Simulation summary

At the HSE06 hybrid DFT level, La on Hf's site next to Zr on Hf's site in monoclinic HfO2 [P21/c] (charge +2, spin 3/2, about C1 symmetry, nucleus: Hf with 7 O at 2.00 to 2.30 Å, 7.45 Å from the atom with the most spin) shows a net spin on the atom (in its Voronoi cell) of -0.013 electrons, a net s spin on the atom (in its PAW sphere) of -0.001 electrons and a net d spin on the atom (in its PAW sphere) of -0.013 electrons.